Simulation summary

formula & case & theory & d_min(Co_molecule–H_inhibitor) [angstrom] & height of the precursor Co atom above the topmost heavy atom of the undisturbed layer [angstrom] & net Bader charge on the adsorbed molecule [e] \\
\hline
clean ruthenium (0001) surface & dicarbonyl(cyclopentadienyl)cobalt adsorbed on a full inhibitor layer of butanethiol (bound by BuSH → C4H9S* + ½ H2; 5.7 per nm²), in-plane cell area 1.57 nm² & r2SCAN+rVV10 & 2.93 & 2.8 & 0.00 \\